DFT results

Crystal; Space group; Case; Theory; Remark; Result
TiSn3S6Se2; P3m1; Sb substituting for Sn (site 3 of 3), 1 in 12; mBEEF; doubtful: the moment doesn't fit the electron count, so bands are partly filled on this k-mesh; "net spin moment of the cell 0.774 μB; largest spin moment on one atom 0.107 μB"
Au6In2Sn; C2/m; neutral gold vacancy (next to 5 Au, 4 In and 1 Sn), 27-atom cell; PBEsol; -; density of states within about 0.4 eV of the Fermi level 0.338 states/eV per atom
CsNa2Bi; R-3m; neutral bismuth vacancy, 32-atom cell, from the pure elements; r2SCAN+rVV10; doubtful: it includes the strain energy of another functional's geometry; defect formation energy 3.00 eV
V2FePt6; P-62m; -; PBEsol; "not the ground state; without LO-TO splitting"; top optical phonon 267 cm⁻¹
Ca2Cu2Si; C2/c; -; r2SCAN; -; energy of formation -0.33 eV per atom
Sc2Ti2Sn2O; I4/mmm; -; r2SCAN; -; density of states within about 0.4 eV of the Fermi level 0.839 states/eV per atom
SrMg6Al2; P4/mmm; -; HSE06; -; density of states within about 0.4 eV of the Fermi level 0.320 states/eV per atom
Mg3Ir2CuIn3; P-62m; cadmium substitutional on magnesium, 1 in 9; HSE06; -; substitution energy 0.70 eV
ilmenite zinc metastannate(10-11) surface; -; 13.1 Å film; r2SCAN; -; surface energy 1.88 J/m²
IrZnIn2; P63/mmc; -; PBEsol; -; "elastic constant C33 230.3 GPa; elastic constant C44 41.07 GPa; Poisson's ratio (Hill average) 0.348; longitudinal speed of sound in a polycrystal 4.099 km/s; transverse speed of sound in a polycrystal 1.978 km/s; elastic Debye temperature 251.9 K"
NiAgCu4Al2; R3m; (11-20) surface, 4.1 Å film; PBEsol; -; calculated band gap 0.00 eV
Ba2VO4(001) surface; I4/mmm; 13.3 Å film; MS0; -; net moment 0.14 μB per atom
CaZr4Zn5(101) surface; P4/mmm; 9.9 Å film; HSEsol; -; density of states within about 0.2 eV of the Fermi level 0.626 states/eV per atom
Ta2Nb4As3P3; Cm; neutral tantalum vacancy (next to 2 As and 4 P), 36-atom cell; PBEsol; -; density of states within about 0.4 eV of the Fermi level 0.411 states/eV per atom
AcBr2I(110) surface; Cmcm; 8.9 Å film; PBEsol; -; electron affinity 2.82 eV
In2SeS; -; 2D sheet; PBEsol; -; mean electron mass 0.21 electron masses